Simulation summary

CsPbBiBr6 (P312) by PET-MAD-S 1.6 (machine-learned potential) -> E_f -1.33 eV/atom